Q: What does MACE-MPA-0 (machine-learned potential) give for In4AuAg (Pmma) (remark: doubtful: the cells may differ in a second way, such as a distortion that only some of them made, so their differences needn't come from the stated change)?
A: The relative energy E_rel (reference: P-6m2 ordering) is -15.82 meV atom⁻¹.

Q: What does TPSS give for Li2Ba2AsBi (Amm2) (remark: doubtful: it includes the strain energy of another functional's geometry)?
A: The relative energy E_rel (reference: P-6m2 ordering) is -1.004 meV atom⁻¹.

Task: estimate the PBEsol result for Cu2Ca2AsSb (Pmmn).
Answer: relative energy E_rel (reference: P-6m2 ordering) -12.90 meV atom⁻¹

Q: What does AM05 give for HfZrSbAs (P-3m1) (remark: doubtful: it includes the strain energy of another functional's geometry)?
A: The relative energy E_rel (reference: P-6m2 ordering) is 1.609 meV atom⁻¹.